Crystal	Symmetry	Case	Method	Result
LaGaSn	No. 63	(041) slab	r²SCAN+rVV10	work function 3.11 eV
NbAsO4	No. 52	-	HSE06 with spin-orbit coupling where it matters, at 300 K	density-of-states mass of the electrons in HSE06 1.86 mₑ